Simulation summary

## alpha-aluminium oxide, Hf_Al-La_Al, charge 0, spin 1/2, about C3 symmetry, nucleus: Al with 6 O at 1.84 to 2.01 Å, 3.57 Å from the atom with the most spin, mean of 3 alike
r²SCAN on HSE06 geometries results
quadrupole coupling eQVzz/h of ²⁷Al: -3.77 MHz
net spin on the atom (in its Voronoi cell): 0.001 electrons

## SiH2(NHtBu)2 adsorbed on Si(100)-(2×1), with one NH2 and one H on each dimer, and every NH2 on the same side of the row, molecular adsorption, coverage 0.42 nm⁻²
r²SCAN+rVV10 results
net Bader charge on the adsorbate: 0.01 e
vacuum level shift on adsorption: -0.10 eV

## cleavage of the Si–N bond by H3PO4 in water for the SiF3-N(CH3)2 cluster model of SiCN, extra explicit waters: 3, etchant: 1 M, mechanism: associative
ωB97M-V/C-PCM//B3LYP-D4 results
remark: this method missed its lab check; no saddle was found, so a constrained structure stands in for it
Gibbs energy of the fourth transition state relative to the separated reactants (Si-N breaks, 25 °C): 7.3 kJ/mol

## indium(III) phosphide (InP), Ga_P defect, charge 0, spin 1, about C3v symmetry, nucleus: P with 4 In at 2.56 to 2.57 Å, 4.18 Å from the atom with the most spin, mean of 6 alike
DD-PBE0 on HSE06 geometries results
remark: the ground state is unsure
net spin on the atom (in its Voronoi cell): 0.072 electrons

## noncentrosymmetric orthorhombic Pca2₁ polymorph of Hf0.5Zr0.5O2, (101) epitaxial film, biaxial strain of +2%, alloy modelled by one Hf16Zr16O64 SQS, spatially uniform switching where the spacer layers turn polar and the polar layers turn into spacers
r²SCAN+rVV10 results
remark: another path to the same state is lower
volume per cation site (at the transition state): 36.16 Å³
calculated band gap (at the transition state): 5.05 eV

## cubic Sc2O3 [Ia-3], N on O's site, net spin 1 μB at charge +4 and 2 μB at charge +3, in a metastable form at charge +3
HSE06 results
remark: it has rearranged away from the named sites; one charge is never the lowest (negative U); a lower electronic state was found; such values missed their lab check
emission width at 0 K (electron capture at charge +4): 0.54 eV
emission width at 0 K (hole capture at charge +3): 0.57 eV

## attack of H3PO4 on SiF3-OZr(OH)3 (a cluster representing zirconium silicate) that breaks the Si–O bond in water, extra explicit waters: 3, etchant: 1 M, mechanism: associative
ωB97M-V/SMD//B3LYP-D4 results
remark: this method missed its lab check; no saddle was found, so a constrained structure stands in for it; includes the metal's uptake of water; the metal may hold too few waters; forms with a further bridge, which can be much lower, were left out
electronic energy of the third transition state relative to the separated reactants (Si-O breaks): -77.2 kJ/mol

## gas-phase protolysis Pt(CH3)2(cod) + CH3SH → Pt(CH3S)(CH3)(cod) + CH4, cod: 1,5-cyclooctadiene
PW6B95-D3(BJ)//ωB97X-D3(BJ) results
remark: the same calculation in ωB97M-V missed its lab check on activation energies
activation enthalpy at 298 K (from separated reactants, singlet path): 100.5 kJ/mol